ordered Ba2Mg0.5Cd0.5Bi2 (space group Cm, monoclinic) by SevenNet-l3i5 (machine-learned potential) → volume 42.3 Å³/atom
NiAg8 (space group I4/mmm) by GGA-PBEsol → volume 15.9 Å³/atom
TiPtIn (space group P6_3/mmc, hexagonal) by HSE → volume 17.2 Å³/atom
Na4TlI5 (space group Immm) by r²SCAN → volume 36.1 Å³/atom
CaAgSeCl (space group R-3m, rhombohedral) by DFT-LDA → volume 22.6 Å³/atom
MnFe2ZnN (space group P4/mmm) by r²SCAN → volume 11.4 Å³/atom
NiInSn (space group Ima2, orthorhombic) by GGA-PBEsol → volume 18.1 Å³/atom
La2AgIn3 (space group P3m1, trigonal), under 6 GPa by HISS → volume 25.5 Å³/atom
Hf2TaCu (space group P4/mmm) by optPBE-vdW → volume 18.9 Å³/atom
Zr2ZnGa (space group P4/mmm, tetragonal) by GGA-PBEsol → volume 17.9 Å³/atom
Ti3RuCd2 (space group P4/mmm, tetragonal) by MACE-MPA-0 (machine-learned potential) (remark: doubtful: it relaxed to a cell whose proportions differ from the given one's by over 8%) → volume 17.5 Å³/atom
O1-nickel dioxide (space group P-3m1, trigonal) by MACE-MPA-0+D3(BJ) (machine-learned potential) (remark: doubtful: it relaxed to a cell whose proportions differ from the given one's by over 8%) → volume 11.1 Å³/atom
HfPd3Au2 (space group Cmmm, orthorhombic) by BEEF-vdW → volume 17.2 Å³/atom
MgMo2O4 (space group Fd-3m), at 12 GPa by HSE → volume 10.4 Å³/atom
BeCN2 (space group I-4m2, tetragonal) by TM → volume 9.4 Å³/atom
ordered In0.5Ga0.5P (space group Cmmm, orthorhombic), under 6 GPa by PET-OMat-S (machine-learned potential) → volume 22.9 Å³/atom